First-principles data

When one N2 molecule in amorphous SiO₂ containing one OH for every six silicon atoms (simulated as Si₃₆O₇₅H₆) (at the minimum-energy site of one simulation cell, centre 3.17 Å from the closest atom of the guest-free glass, closest contact N···O = 3.05 Å) is calculated with PBE0-D3(BJ) on r2SCAN+rVV10 geometries (remark: not checked against measurements; the glass is a bond-switching model), the dissolution energy (referenced to the free gas, negative if favorable) is -0.29 eV.